According to r²SCAN+rVV10, t-phase Hf$_{0.5}$Zr$_{0.5}$O$_{2}$ (P42/nmc) with 3.12% Sr (cation-site basis) and 1.56% compensating O vacancies (O-site basis) (on a (001) polar-phase template at -2% epitaxial strain, in its own energetically favored orientation, one Zr$_{16}$Hf$_{15}$SrO$_{63}$ quasirandom configuration) has an average dynamical charge of Sr, Born (transverse) of 2.63 e, an average dynamical charge of Hf, Born (transverse) of 5.27 e, an average dynamical charge of Zr, Born (transverse) of 5.39 e and an average dynamical charge of O, Born (transverse) of -2.66 e.